MgSr2TeO6 (01-12) in No. 166 by DFT (r2SCAN) -> surface energy per unit area 0.87 J/m2